## β-silicon nitride, relaxed from P63
DFT-PBEsol results
ΔE (vs. P31c phase): -0.28 meV per atom